Simulation summary

Q: What does r²SCAN+rVV10 give for PaHSe2 (space group R3m)?
A: The bulk modulus B is 42 GPa.